Simulation summary

crystal  space group  method  remark  formation energy [eV/atom]  experiment
YSeF  P63mc  RPA@r2SCAN  -  -3.04  -
intermetallic HfHgCu4  F-43m  DFT-r2SCAN  -  -0.14  -
intermetallic Ta3W5  I-4m2  rev-vdW-DF2  doubtful: it includes the strain energy of another functional's geometry  -0.09  -
BGa3Al4N8  P3m1  rSCAN  doubtful: it includes the strain energy of another functional's geometry  -1.06  -
cadmium zirconium oxide Cd6ZrO8  Fm-3m  DFT-r2SCAN  -  -1.68  -
MgZn3O4  Pmmm  MACE-MPA-0 (machine-learned potential)  -  -1.79  -
intermetallic VPdGa2  P4/mmm  r2SCAN-L  -  -0.33  -
La6As2Se3S  C2  DFT-r2SCAN  -  -2.19  -
Mo4AsP7  P3m1  DFT-r2SCAN  -  -0.50  -
intermetallic Rh3Al  Pm-3m  DFT (LDA)  -  -0.44  -
GeSiS4  I-4  DFT-PBEsol  -  -0.51  -
In6PSb5  Pmm2  DFT-HSE06  doubtful: it includes the strain energy of another functional's geometry  -0.22  -
magnesium zinc hafnium oxide MgZnHfO4  Cm  SevenNet-l3i5+D3(BJ) (machine-learned potential)  -  -2.68  -
W2N (ditungsten nitride)  Pmmn  DFT-r2SCAN  -  -0.20  W2N (Fm-3m): formation enthalpy = -0.246 eV/atom (298 K)
intermetallic HfZnNiAl  P63mc  MACE-MPA-0 (machine-learned potential)  -  -0.45  -
vanadium molybdenum silicide V5MoSi2  P-4m2  DFT-PBEsol  -  -0.53  -